Simulation summary

| compound | symmetry | system | theory | result | measured |
|---|---|---|---|---|---|
| monoclinic Cu2ZnSiTe2S2 | C2 | - | an optimally tuned hybrid (PBE-based) | tuned short-range exact-exchange admixture 26.4 %; spread of the Wannier function used for tuning 0.76 Å² | - |
| rhombohedral ordered Ga0.5Al0.5GeSi2Te | R3m | - | HSE06 with spin-orbit coupling where it matters, at 300 K | electron density-of-states effective mass (HSE06) 1.83 m₀ | - |
| Hf7TiO16 | P-4m2 | - | PBE0 | PBE0 band gap 6.04 eV | - |
| PrNi2Si2 | I4/mmm | element: Ni | r2SCAN, harmonic | lowest zone-center optical phonon frequency from r2SCAN (imaginary modes shown as negative) 115 1/cm; maximum Γ-point phonon frequency ω_max (r²SCAN, no non-analytic term correction) 346 1/cm; softest cell-doubling zone-boundary phonon in r2SCAN (imaginary frequencies given as negative) 79 1/cm; r2SCAN imaginary soft-mode frequency (most negative value, 0 if none) 0 1/cm; maximum phonon wavenumber at the r2SCAN level 347 1/cm; average phonon frequency ⟨ω⟩ calculated with r2SCAN 210 1/cm | - |
| MgCdZn2Te4 | R3m | - | DD-r2SCANH with spin-orbit coupling | DD-r²SCANH direct–fundamental gap difference Eg,dir − Eg 0.00 eV | - |
| monoclinic RbYHf2O6 | P2/m | - | r2SCAN0 | heat of formation -3.48 eV per atom | - |
| tetragonal CuGaCl4 | P-42c | temperature: 300 | Boltzmann equation in r2SCAN+U+rVV10 | average lattice thermal conductivity at room temperature from the Boltzmann transport equation with r2SCAN+U 0.75 W m-1 K-1; lowest directional κL at room temperature (r2SCAN+U, phonon BTE) 0.66 W m-1 K-1; lattice thermal conductivity anisotropy κ_max/κ_min at room temperature (r2SCAN+U, BTE) 1.45; r2SCAN+U BTE mode-averaged phonon linewidth normalized by frequency at room temperature 5.88 %; off-diagonal share of the phonon thermal conductivity at room temperature in an r2SCAN+U BTE calculation 18.20 % | - |
| rhombohedral ScNb3O6 | R-3c | - | HSE06 hybrid DFT | heat of formation -2.83 eV per atom | - |
| CsLaCuTe3 | Cmcm | - | r2SCAN, from the optical spectrum | free-carrier plasma energy 1.54 eV | - |
| tetragonal Lu2Mo2O7 | I41/a | - | r2SCAN+U | crystallographic density Dx 8.18 g/cc; energy above the lowest-energy combination of other phases 5 meV per atom | - |
| monoclinic NaCa4AlAs4 | Cm | - | HSE06 hybrid DFT | volume 26.5 Å³/atom | - |
| Sc2CS | R-3m | - | r2SCAN meta-GGA | B0 132 GPa | - |
| rhombohedral CoAl(BO3)2 | R32 | - | r2SCAN meta-GGA | theoretical energy band gap 1.85 eV | - |
| orthorhombic YOsGe | Pnma | - | r2SCAN, with independent particles | film extinction coefficient at 193 nm 1.97; film n at 193 nm 1.90; film thickness required to reach an optical density of 3 at 193 nm 54 nm | - |
| tetragonal Al3CrZr24N32 | I4/mmm | - | r2SCAN, from the optical spectrum | free-carrier plasma energy 4.94 eV | - |
| SiC | P63 | (12-30) surface | r2SCAN meta-GGA | E_vac − E_VBM 5.61 eV | SiC (cubic, F-43m): ionisation energy 7 eV (photoemission threshold) |